Computed values

Crystal & Symmetry & Case & Functional & Remark & Result \\
\hline
Ag₈CoCu & Cmmm, No. 65 & constrained to the CoCuPt₈ lattice & r2SCAN meta-GGA & doubtful & density of states within about 0.2 eV of the Fermi level 0.252 states/eV per atom \\
Fe₄PdTi & F-43m, No. 216 & - & MACE-MPA-0 (machine-learned potential) & - & lowest optical phonon at the zone centre (negative if imaginary) 132.5 cm⁻¹ \\